Computed values

## Sc4TiN5 (110) surface (I4/mmm), 6.6 Å thin film
r2SCAN results
surface energy per unit area: 1.36 J/m2

## eta-TiNi3 (P63/mmc), (0001) surface, 10.3 Å film
r2SCAN results
mean nearest-neighbour distance: 2.458 angstrom
z_max − z_min of the slab's atomic positions: 8.172 angstrom
min. internuclear distance: 2.434 angstrom

## Co4PtNi8 (100) surface (C2/m), 7.8 Å thin film
r2SCAN results
magnetic moment: 1.11 μ_B/atom

## Y2LuAlO6 (R-3), neutral H interstitial, 30-atom cell, from the pure elements
PBEsol results
formation enthalpy: 2.70 eV

## Ti3Zn3N (Fd-3m), Co substituting for Zn (6-fold site), 1 in 12
PBEsol results
N(E) within ~0.4 eV of EF: 0.727 states/eV per atom

## orthorhombic SiS2 (Ibam), Sb substituting for Si, 1 in 12
B3LYP results
theoretical widest DOS gap near the Fermi level EF: 1.984 eV
theoretical energy gap between occupied and unoccupied states: 1.558 eV
net spin magnetisation per cell: 1 μ_B
maximum atom-resolved spin moment: 0.216 μ_B

## ordered Cs0.5Rb0.5BaAs0.5Sb0.5 (P4mm)
PET-OMat-S (machine-learned potential) results
volume per atom: 49.9 Å³/atom

## PbSnSTe (P21/m), (010) surface, 6.5 Å film
HSE06 results
theoretical Eg (direct): 1.138 eV